Y8Si3PTe4 (R-3m), neutral tellurium vacancy defect (VTe) (site 2 of 2), 32-atom supercell | r²SCAN | density of states within about 0.4 eV of the Fermi level: 0.289 states/eV per atom
In7AlP8 (Fmm2), neutral indium vacancy defect (VIn) (site 2 of 3), 32-atom supercell | HSE06 | calculated widest gap near the Fermi level: 1.421 eV | calculated gap between filled and empty levels: 0.000 eV
TaNb6MoC4 (P3m1), neutral tantalum-on-molybdenum antisite (TaMo), 48-atom supercell | HSE06 | density of states within about 0.4 eV of the Fermi level: 0.277 states/eV per atom
YAlO3 (Pnma), tungsten-on-aluminum substitution (WAl), on 1 of 8 sublattice sites | mTASK (remark: doubtful: differences from other cells or methods may come from unequal k-meshes, smearings or other settings) | largest spin moment on one atom: 2.302 μB
anti-PbCl2-type Rb2Te, (110) face, thickness t = 9.4 Å | HSE12s+SOC | calculated smallest direct gap: 2.018 eV
RbCuCl3 (I4/mcm), (100) face, thickness t = 10.5 Å | PET-OMat-S (machine-learned potential) | surface energy: 0.1 J/m2
TiRuAl5 (P4/mmm), neutral Ti vacancy, 28-atom cell, from the pure elements | r²SCAN | formation energy: 1.7 eV
Nb2WSi6 (C222) | GGA-PBEsol | formation energy: -0.6 eV/atom